Calculated properties

With HSE06 + Boltzmann transport with a constant relaxation time, we obtain for Zr2Rh [I4/mcm] (r2SCAN structure) (remark: the same calculation in r2SCAN missed its lab check on Hall coefficients for a constant mean free path; the lattice has imaginary phonons at 295 K in one or more functionals) an ordinary RH (B ∥ a, B → 0, 295 K) of 1.75 ×10⁻¹⁰ m³/C, a low-field ordinary RH (295 K, H ∥ c) of -1.59 ×10⁻¹⁰ m³/C and an ordinary Hall effect (OHE) coefficient averaged over orientations at 295 K (weak field, negative for electrons) of 0.634 ×10⁻¹⁰ m³/C. With PBEsol + Boltzmann transport with a constant mean free path, we obtain for the scandium rhodium germanide ScRhGe [Pnma] (crystal structure from r2SCAN, cell edges b, a, c in order of increasing length) (remark: the same calculation in r2SCAN missed its lab check; the mean Hall coefficient's sign depends on the scattering that is assumed) an ordinary RH (B ∥ a, B → 0, 295 K) of 3.84 ×10⁻¹⁰ m³/C, an initial slope dρ_H/dB of the ordinary Hall resistivity for B ∥ b at 295 K (negative if electron-like) of 2.35 ×10⁻¹⁰ m³/C, a low-field ordinary RH (295 K, H ∥ c) of -6.24 ×10⁻¹⁰ m³/C and an ordinary Hall effect (OHE) coefficient averaged over orientations at 295 K (weak field, negative for electrons) of -0.018 ×10⁻¹⁰ m³/C.